Computed values

- Co1 Ga1 Ge1, slab model of the (110) surface, about 10 Å thick (on the ordered crystal's own axes), with Ni for the outermost Co: PBEsol+DMFT largest lasting moment of a d shell in the paramagnet 0.142 μB, largest instantaneous moment of a d shell 1.355 μB, mass enhancement of the quasiparticles 1.214
- rock salt PuP: HSE12s net moment 2.49 μB per atom [experimental value: saturation moment per atom 0.385 μB (NaCl type, extrapolated to 0 K)]